Calculated properties

Q: What does DFT-PBEsol give for TaIr2Cu (space group I4/mmm) (-1.6% biaxial strain in the (001) plane)?
A: The lowest Γ-point phonon frequency excluding acoustic modes (imaginary reported as negative) is 133.3 1/cm.

Q: What does DFT-PBEsol give for YZn2 (space group P6/mmm, hexagonal)?
A: The Debye temperature (elastic) is 325.4 K.

Q: What does hybrid DFT (HSE06) give for V3HfP2 (space group I4mm, tetragonal) (-1.5% (110) biaxial strain) (remark: without LO-TO splitting)?
A: The highest phonon wavenumber at q = 0 (without LO–TO splitting) is 465 1/cm.

Q: What does PET-MAD-S 1.6 (machine-learned potential) give for Cd2Pt3 (space group P-3m1, trigonal)?
A: The lowest Γ-point phonon frequency excluding acoustic modes (imaginary reported as negative) is 44.24 1/cm.

Q: What does TASK give for CdCu2SiTe2S2 (space group Fmm2, orthorhombic)?
A: The calculated band gap is 1.2 eV.

Task: estimate the hybrid DFT (HSE06) result for Ba2LiAgP2 (space group C2/m).
Answer: enthalpy of formation -0.9 eV atom⁻¹

Task: estimate the DFT-PBEsol result for PbLa2CdO6 (space group R3, rhombohedral).
Answer: volume per atom 15 Å³ per atom

Q: What does DFT (r2SCAN) give for CuAgSr2As2 (space group P-6m2, hexagonal)?
A: The lowest Γ-point phonon frequency excluding acoustic modes (imaginary reported as negative) is 68.34 1/cm.

Q: What does AM05+U+SOC give for MgMn3SeSTe2 (space group Pm) (remark: not the ground state)?
A: The highest spin moment of any atom is 4.591 μ_B and the largest magnitude of the atomic orbital moment μ_L is 0.008 μ_B.

Q: What does DFT (r2SCAN) give for InY2Mg (space group Fm-3m, cubic) (cell parameters taken from MgSc2In)?
A: The average DOS within approximately ±0.2 eV of the Fermi level is 0.576 states/eV per atom and the mean magnitude of the group velocity on the Fermi surface is 3.071 10⁵ m/s.

Task: estimate the DFT (r2SCAN) result for Ti2CN (space group P6_3/mmc, hexagonal).
Answer: ρ(300 K) 29 μΩ-cm

Task: estimate the PBEsol+D3(BJ) result for Zn2MgP2 (space group P-3m1, trigonal).
Answer: enthalpy of formation -0.4 eV atom⁻¹

Task: estimate the DFT (LDA) result for InCuZr6 (space group Pm-3, cubic).
Answer: enthalpy of formation -0.2 eV atom⁻¹

Q: What does r²SCAN+SOC give for CuSr2 (space group I4/mmm, tetragonal)?
A: The enthalpy of formation is 0.1 eV atom⁻¹.

Task: estimate the DFT (r2SCAN) result for LuAs2O4Cl (space group P4/mmm, tetragonal).
Answer: m_e* 0.28 m_e

Task: estimate the DFT-PBEsol result for ZrRu4Si3 (space group P4/mmm) (on the lattice of ZrRu4Al3).
Answer: phonon-limited basal-plane resistivity at 300 K 52.28 μΩ-cm, ρ_c (phonon-limited, 300 K) 211.3 μΩ-cm, electron-phonon coupling strength λ 0.453 and electronic mean free path ℓ at 300 K 9.543 nm

Q: What does DFT (r2SCAN) give for ordered Cs0.5Rb0.5MgSb (space group P4mm, tetragonal)?
A: The directionally averaged hole effective mass (harmonic mean) is 0.524 m_e.

Q: What does MACE-MPA-0 (machine-learned potential) give for ZrTaIrSi2 (space group F222)?
A: The volume per atom is 17 Å³ per atom.

Task: estimate the DFT-PBEsol result for Ga4PAsSb2 (space group R3m) (at 3 GPa).
Answer: volume per atom 24 Å³ per atom

Q: What does DFT (r2SCAN) give for Ni2GeSb (space group P-6m2, hexagonal)?
A: The crystal density is 8.379 g/cm3, the ⟨d_NN⟩ is 2.461 angstrom, the lattice parameter along the a axis is 3.776 angstrom, the lattice constant c is 5.004 angstrom and the average distance from the Ge site to its 6 nearest neighbors is 2.490 angstrom.

Q: What does HSE06+D3(BJ) give for InAlO3 (space group Cmc21)?
A: The volume per atom is 12 Å³ per atom.

Q: What does PBEsol+SOC give for SnGdN (space group P4/nmm, tetragonal) (pressurized to 2 GPa)?
A: The net spin moment is 2.2 μB/atom.

Task: estimate the DFT-PBEsol result for ordered Ga0.8Al0.2Sb (space group I-4, tetragonal).
Answer: volume per atom 29 Å³ per atom

Q: What does DFT (r2SCAN) give for MgZr2ScN (space group P4/mmm, tetragonal) (cell parameters taken from ScZr2ZnN)?
A: The lowest Γ-point phonon frequency excluding acoustic modes (imaginary reported as negative) is 193.2 1/cm.